Computed values

DFT (PBEsol) run on K2SeOF4 (space group Cmcm) finished: volume per atom = 15.9 Å^3/atom
optB88-vdW run on CaZnSn2 (space group P4/mmm) finished: enthalpy of formation = -0.37 eV per atom
WC run on LiSbS₂ (space group #123) finished: volume per atom = 19.5 Å^3/atom
PBE+rVV10L run on Zr₃HfO₈ (space group #123), pressurized to 3 GPa finished: electron effective mass = 0.83 m_e
DFT (PBE) run on MgCd₃Zn₄O₈ (space group #156), uniaxial strain ε = -0.5% along [0001] finished: a = 3.404 Å, c-axis length = 22.32 Å, density ρ = 5.569 g/cc, mean nearest-neighbor separation = 2.028 Å, d_min(Cd–first shell) = 2.177 Å, first-shell Cd bond distance (max.) = 2.238 Å
PET-MAD-S 1.6 (machine-learned potential) run on W₃Mo₃PtAg (space group #47) finished: polycrystalline shear modulus in the Voigt-Reuss-Hill approximation = 78.75 GPa, VRH Young's modulus = 212.1 GPa, ν_VRH = 0.347, polycrystalline P-wave velocity = 4.704 km/s, vt (polycrystal) = 2.279 km/s, θD from the mean sound velocity = 304.9 K
PET-MAD-S 1.6 (machine-learned potential) run on Ga₄PAs₂Sb (space group #6) finished: polycrystalline shear modulus in the Voigt-Reuss-Hill approximation = 38.86 GPa, VRH Young's modulus = 96.47 GPa, ν_VRH = 0.241, calculated Vickers hardness (empirical relation) = 5.868 GPa, polycrystalline P-wave velocity = 4.721 km/s, vt (polycrystal) = 2.757 km/s
vdW-DF-cx run on VO₂(B), uniaxial strain ε = -1% along [100] finished: net magnetic moment μ = 0.33 μ_B/atom